First-principles data

low-density amorphous InGaZnO4 (5.24 g/cm³), O atom (bonded to 2 In and 2 Zn at 1.98 to 2.24 Å), defect-free, quenched sample 7 by r2SCAN with semicore states (remark: such values missed their lab check; a learned potential made the glass) -> ¹⁷O C_Q 1.88 MHz